formula  system  theory  remark  result
In2O3 (Ia-3) with Br on 4.17% of the O sites (1.9×10²¹ cm⁻³)  periodic array of neutral dopants, at the undoped r2SCAN lattice, no spin-orbit coupling  HSE06 on r2SCAN geometries  this method missed its lab check  rise of the absorption edge (undoped host with as many electrons in rigid bands) 1.735 eV; optical effective mass (undoped host with as many electrons in rigid bands) 0.440 m_e; unscreened plasma energy (undoped host with as many electrons in rigid bands) 2.45 eV
Sb-doped CdTe (F-43m, 9.0×10²⁰ cm⁻³, 6.25% of Te sites substituted)  periodic array of neutral dopants, at the undoped r2SCAN+rVV10 lattice, no spin-orbit coupling  LAK on r2SCAN geometries  the same calculation in HSE06 missed its lab check  rise of the absorption edge (undoped host with as many holes in rigid bands) 0.373 eV; optical effective mass (undoped host with as many holes in rigid bands) 0.643 m_e; unscreened plasma energy (undoped host with as many holes in rigid bands) 1.39 eV
N-doped CdTe (F-43m, 2.3×10²⁰ cm⁻³, 1.56% of Te sites substituted)  periodic array of neutral dopants, at the undoped r2SCAN+rVV10 lattice, no spin-orbit coupling  DFT (r2SCAN)  the same calculation in HSE06 missed its lab check  rise of the absorption edge 0.031 eV; optical effective mass of the holes 0.626 m_e; unscreened plasma energy 0.705 eV
InSb (F-43m) with Ge on 3.12% of the In sites (4.5×10²⁰ cm⁻³)  periodic array of neutral dopants, at the undoped r2SCAN+rVV10 lattice, no spin-orbit coupling  HSE06 on r2SCAN geometries  this method missed its lab check  rise of the absorption edge (undoped host with as many electrons in rigid bands) 1.046 eV; optical effective mass (undoped host with as many electrons in rigid bands) 0.177 m_e; unscreened plasma energy (undoped host with as many electrons in rigid bands) 1.87 eV
MgZnO2 (Pmc2₁) with 3.12% In on the Zn site, 6.6×10²⁰ In atoms/cm³  ordered alloy, periodic array of neutral dopants, at the undoped r2SCAN lattice, no spin-orbit coupling  TASK on r2SCAN geometries  the same calculation in HSE06 missed its lab check  rise of the absorption edge (undoped host with as many electrons in rigid bands) 0.695 eV; optical effective mass (undoped host with as many electrons in rigid bands) 0.459 m_e; unscreened plasma energy (undoped host with as many electrons in rigid bands) 1.41 eV
Be-doped InSb (F-43m, 2.3×10²⁰ cm⁻³, 1.56% of In sites substituted)  periodic array of neutral dopants, at the undoped r2SCAN+rVV10 lattice, no spin-orbit coupling  TASK on r2SCAN geometries  the same calculation in HSE06 missed its lab check  rise of the absorption edge (undoped host with as many holes in rigid bands) 0.271 eV; optical effective mass (undoped host with as many holes in rigid bands) 0.352 m_e; unscreened plasma energy (undoped host with as many holes in rigid bands) 0.939 eV
V-doped ZnO (P63mc, 6.25% of Zn sites substituted, 2.6×10²¹ cm⁻³)  periodic array of neutral dopants, at the undoped r2SCAN lattice, no spin-orbit coupling  LAK on r2SCAN geometries  the same calculation in HSE06 missed its lab check  rise of the absorption edge (undoped host with as many electrons in rigid bands) 1.965 eV; optical effective mass (undoped host with as many electrons in rigid bands) 0.579 m_e; unscreened plasma energy (undoped host with as many electrons in rigid bands) 2.51 eV
ZnTe (F-43m) with Cu on 6.25% of the Zn sites (1.1×10²¹ cm⁻³)  periodic array of neutral dopants, at the undoped r2SCAN+rVV10 lattice, no spin-orbit coupling  TASK on r2SCAN geometries  the same calculation in HSE06 missed its lab check  rise of the absorption edge 0.227 eV
Ge (Fd-3m) with V on 1.56% of the Ge sites (6.8×10²⁰ cm⁻³)  periodic array of neutral dopants, at the undoped r2SCAN lattice, no spin-orbit coupling, conduction band edge taken at L  DFT (r2SCAN)  the same calculation in HSE06 missed its lab check  rise of the absorption edge 0.668 eV; optical effective mass of the holes 0.366 m_e; unscreened plasma energy 1.60 eV
ZnSe (F-43m) at 6.25% Cl occupancy of the Se site (1.4×10²¹ Cl atoms per cm³)  periodic array of neutral dopants, at the undoped r2SCAN lattice, no spin-orbit coupling  LAK on r2SCAN geometries  the same calculation in HSE06 missed its lab check; the sampled k-points may miss some valleys  rise of the absorption edge (undoped host with as many electrons in jellium) 1.370 eV; optical effective mass (undoped host with as many electrons in jellium) 0.412 m_e; unscreened plasma energy (undoped host with as many electrons in jellium) 2.14 eV
Na-doped ZnSe (F-43m, 3.4×10²⁰ cm⁻³, 1.56% of Zn sites substituted)  periodic array of neutral dopants, at the undoped r2SCAN lattice, no spin-orbit coupling  TASK on r2SCAN geometries  the same calculation in HSE06 missed its lab check  rise of the absorption edge 0.157 eV; optical effective mass of the holes 0.800 m_e; unscreened plasma energy 0.769 eV